DFT results

a-Ta2O5, reaction Ta-O + HCl → Ta-Cl + H-O of one molecule with one Ta-O bond, 3-bond average, typical sites | rev-vdW-DF2 on r2SCAN+rVV10 geometries (remark: the same calculation in r2SCAN+rVV10 missed its lab check on reaction energies; a learned potential made the glass; the search is unsure in glasses with a metal; many such bonds gave no path; at some sites the attacked bond doesn't fully break) | ΔE_rxn (vs. free molecule + empty glass, negative = favourable) 1.27 eV
decomposition of SiH4* to SiH3* + H* over silicon-terminated NbSi2(10-12) with preadsorbed bromine (6.5 atoms/nm²), periodic surface cell of 1.53 square nanometres | r2SCAN+rVV10//rev-vdW-DF2 (remark: not checked against measurements; the surface itself rearranges) | ΔE_rxn (species adsorbed separately) -0.28 eV
Pt(111): cyclo[CH2CH2CH2CH2CH2CH2]* → cyclo[CH2CH2CH2CH2CH2CH]* + H* | optB88-vdW//rev-vdW-DF2 (remark: not checked against measurements) | ΔE_rxn (species adsorbed separately) 0.00 eV
the reaction cyclo[CCH2CHCHCCHCHCH]* → cyclo[CCHCHCHCCHCHCH]* + H* on Rh(100) | optB88-vdW//rev-vdW-DF2 (remark: not checked against measurements) | ΔE_rxn (species adsorbed separately) -0.08 eV
the reaction Al(CH3)I* → AlI* + CH3* on Al-terminated D023-ZrAl3(110) | RPBE//rev-vdW-DF2 (remark: this method puts whole depositions too far uphill) | ΔE_rxn (species adsorbed separately) 0.26 eV
the reaction Al(C2H5)2* → Al(C2H5)* + C2H5* on Al/Cu-terminated η2-CuAl(001) (axes b < c < a) | optB88-vdW//rev-vdW-DF2 (remark: this method puts whole depositions too far uphill) | ΔE_rxn (species adsorbed separately) -0.35 eV
Ge(110) with one H on each top Ge atom, etch step (*Ge)(*GeH)2GeI + I2(g) → (*Ge)(*GeH)GeI2 + *GeHI (I2 breaking the Ge-Ge chain bond), in-plane supercell area: 1.36 nm2 | rev-vdW-DF2//r2SCAN+rVV10 (remark: not checked against measurements) | E_rxn at the lowest-energy site found, separated reactants → product 0.95 eV
the reaction SiHCH3* → CH3* + SiH* on Si-terminated HfSi(210) (axes b < c < a) | optB88-vdW//rev-vdW-DF2 (remark: not checked against measurements) | ΔE_rxn (species adsorbed separately) 0.85 eV
the reaction Al(dmap)I* → Al(dmap)* + I* on Al/Cu-terminated θ-CuAl2(101), dmap: 1-dimethylamino-2-propoxide | r2SCAN+rVV10//rev-vdW-DF2 (remark: this method puts whole depositions too far uphill) | ΔE_rxn (species adsorbed separately) -0.09 eV
7 at.% F-doped silica glass (SiOF) modeled as Si36F8O68, reaction Si-O + H2S → Si-SH + H-O of one molecule with one Si-O bond, 3-bond average, typical sites | r2SCAN on r2SCAN+rVV10 geometries (remark: the same calculation in r2SCAN+rVV10 missed its lab check on reaction energies; the glass is a bond-switching model; at some sites the attacked bond doesn't fully break) | ΔE_rxn (vs. free molecule + empty glass, negative = favourable) 1.56 eV
decomposition of surface-bound HCOOH to surface-bound COOH and H on Ir(111) with 7.8 coadsorbed Cl atoms per nm², periodic surface cell of 1.03 square nanometres | r2SCAN+rVV10//rev-vdW-DF2 (remark: not checked against measurements; the layer rearranges into a higher form than its reference, and a lower one may exist; the search may have missed a lower arrangement of the layer) | ΔE_rxn (species adsorbed separately) -0.44 eV
NH3(a) → NH2(a) + H(a) on Ru(10-15) precovered with 1.2 2,4-dimethylpentadienyl/nm², 1.69 nm² cell, dmpd: 2,4-dimethylpentadienyl | rev-vdW-DF2 (remark: not checked against measurements) | ΔE_rxn (species adsorbed separately) -0.51 eV
Al(CH2CHCH2)(C2H5)* → Al(C2H5)* + CH2CHCH2* on Al-terminated NiAl(100) | RPBE//rev-vdW-DF2 (remark: this method puts whole depositions too far uphill) | ΔE_rxn (species adsorbed separately) -0.92 eV
splitting of SiH3SiH2SiH2* into SiH3SiH2* + SiH2* on the mixed silicon/titanium-terminated Ti5Si3(0001) surface | optB88-vdW//rev-vdW-DF2 (remark: not checked against measurements; the program warned about an electronic state; an adsorbate has partly split) | ΔE_rxn (species adsorbed separately) -0.90 eV
a-Hf2Si2O5N2, reaction Hf-O + HCl → Hf-Cl + H-O of one molecule with one Hf-O bond, for one typical 2.33 Å bond joining the target Hf (neighbors: 5 O, 3 N) to the leaving O (neighbors: 1 Si, 2 Hf, angles to this bond 92° and 100°) | r2SCAN+rVV10 (remark: this method missed its lab check on reaction energies; a learned potential made the glass; other bonds change too; the search is unsure in glasses with a metal; the molecule falls apart with no barrier; includes a lasting rearrangement of the glass) | ΔE_rxn (vs. free molecule + empty glass, negative = favourable) 0.21 eV
the reaction SiH4* + Br* → SiH3* + HBr* on Mo(321) precovered with 6.3 Br per nm², 1.11 nm² cell | optB88-vdW//rev-vdW-DF2 (remark: not checked against measurements; the layer rearranges into a higher form than its reference, and a lower one may exist; an adsorbed state may be short-lived; it may split as it lands) | ΔE_rxn (species adsorbed separately) 0.56 eV
amorphous C96H54 (a-C:H, [H] = 36 at.%), reaction C=C + NH3 → C(NH2)-CH of one molecule with one C=C bond, 3-bond average, typical sites | PBE0-D3(BJ) on r2SCAN+rVV10 geometries (remark: the same calculation in r2SCAN+rVV10 missed its lab check on reaction energies; the glass is a bond-switching model) | ΔE_rxn (vs. free molecule + empty glass, negative = favourable) 1.00 eV
organosilicate glass (SiCOH) with one methyl group to three Si (modelled as Si30C10O55H30), reaction Si-CH3 + H2S → Si-SH + CH4 of one molecule with one Si-CH3 bond, lowest found in a search over such bonds | PBE0-D3(BJ) on r2SCAN+rVV10 geometries (remark: the same calculation in r2SCAN+rVV10 missed its lab check on reaction energies; the glass is a bond-switching model) | energy change on reaction (starting from the free gas and the empty glass, by-product lost to the gas phase, negative if energetically favoured) -0.70 eV
uncovered 4H-SiC(11-20), etch step F2(g) → F (on 1 C) + F (on 1 Si) (F2 breaking its F-F bond), in-plane supercell area: 1.07 nm2 | rev-vdW-DF2//r2SCAN+rVV10 (remark: not checked against measurements) | reaction energy ΔEr from the isolated reactants to the product -6.68 eV
the reaction AlH(CH3)Cl* → AlH(CH3)* + Cl* on Al/Ru-terminated RuAl(110) | r2SCAN+rVV10//rev-vdW-DF2 (remark: this method puts whole depositions too far uphill; the slab's lower magnetic state isn't used) | ΔE_rxn (species adsorbed separately) -0.20 eV
OH-terminated α-cristobalite SiO2(101) with 4.9 OH nm⁻² as single silanols, reaction O-InMe2* + H → O-InMe* + CH4 (ligand's removal by a hydrogen atom; following O-H* + InMe3 → O-InMe2* + CH4; the grafted In is bonded to one O and one OH of the surface), computational cell spanning 1.63 nm^2 | RPBE//r2SCAN+rVV10 (remark: not checked against measurements) | reaction energy from separated reactants to separated products -2.18 eV | ΔE (separated reactants → adsorbed products, before desorption) -2.04 eV | energy required to desorb the gaseous product -0.14 eV
Si0.5Ge0.5(100)-(2×1) slab with every dimer atom bonded to a single Cl, etch step (*Ge)2SiCl2 + Cl(g) → (*Ge)SiCl3 + *Ge• (Cl• breaking the Si-Ge back bond, from the Si side; once the site has reacted with 1 Cl2), initial Si site coordination: 2 Cl at 2.03/2.09 Å + 2 Ge at 2.37/2.43 Å, A_cell = 1.22 nm² | RPBE//r2SCAN+rVV10 (remark: not checked against measurements; includes the strain of a crowded layer; one random arrangement of the alloy; the path was followed in a higher electronic state; without the halogen atom's spin-orbit coupling) | reaction energy ΔEr from the isolated reactants to the product -2.13 eV
reaction cyclo[C(CHCH2)CHCHCHCH]* → cyclo[C(CCH2)CHCHCHCH]* + H* on Ni-terminated δ-Ni2Si(100) (axes b < a < c) precovered with 15.3 Si per nm², periodic surface cell of 1.05 square nanometres | RPBE//rev-vdW-DF2 (remark: not checked against measurements; the surface itself rearranges) | ΔE_rxn (species adsorbed separately) 0.52 eV
CH3CHCH2* → CH3CHCH* + H* on Si-terminated CoSi2(111) with 16.1 Si/nm² preadsorbed, periodic surface cell of 1.12 square nanometres | r2SCAN+rVV10//rev-vdW-DF2 (remark: not checked against measurements) | ΔE_rxn (species adsorbed separately) 0.33 eV
a-SnO2, reaction Sn-O + NH3 → Sn-NH2 + H-O of one molecule with one Sn-O bond, lowest obtained in a survey of bonds of the same type | r2SCAN on r2SCAN+rVV10 geometries (remark: the same calculation in r2SCAN+rVV10 missed its lab check on reaction energies; a learned potential made the glass; the search is unsure in glasses with a metal) | ΔE_rxn (vs. free molecule + empty glass, negative = favourable) -0.60 eV
reaction Mo(C6H6)2* → Mo(cyclo[CCHCHCHCHCH])(C6H6)* + H* on Si-terminated Mo5Si3(110) | rev-vdW-DF2 (remark: this method puts whole depositions too far uphill) | ΔE_rxn (species adsorbed separately) -1.98 eV
the reaction MoBr* → Mo* + Br* on Si-terminated Mo3Si(110) precovered with 14.8 Si per nm², 1.35 nm² cell | optB88-vdW//rev-vdW-DF2 (remark: this method puts whole depositions too far uphill; the surface itself rearranges; the layer has a lower arrangement that the search missed) | ΔE_rxn (species adsorbed separately) 0.65 eV
HCO* → CH* + O* step on ZrSi2(021) with Si termination and axes c < a < b | rev-vdW-DF2 (remark: not checked against measurements) | ΔE_rxn (species adsorbed separately) -1.98 eV
adsorbate-free Al(111), reaction SiH2Cl* → SiH2* + Cl* (further dissociation; following SiH2Cl2 → SiH2Cl* + Cl*; the grafted Si is bonded to one Al of the surface), 1.10 nm² simulation cell | RPBE//r2SCAN+rVV10 (remark: not checked against measurements) | ΔE_rxn 0.23 eV
CH2OH* → CH2* + OH* on the Mo/Si-terminated tetragonal MoSi2(110) surface | optB88-vdW//rev-vdW-DF2 (remark: not checked against measurements) | ΔE_rxn (species adsorbed separately) -1.22 eV
Si(110), with one H on each top Si atom, etch step (*Si)SiF3 → *SiF + SiF2(g) (SiF2 leaving; once the site has reacted with 2 HF), 1.25 nm² cell | r2SCAN+rVV10 (remark: this method missed its lab check on desorption; may include the relief of strain in an etched pit) | reaction energy E_rxn with the separated products as the final state 1.09 eV | E_des of the gaseous product 0.31 eV
glassy SiO_x at x = 1.75 (Si40O70 structural model), reaction Si-O + H2 → Si-H + H-O of one molecule with one Si-O bond, 3-bond average, typical sites | r2SCAN+rVV10 (remark: this method missed its lab check on reaction energies; the glass is a bond-switching model) | ΔE_rxn (vs. free molecule + empty glass, negative = favourable) 1.72 eV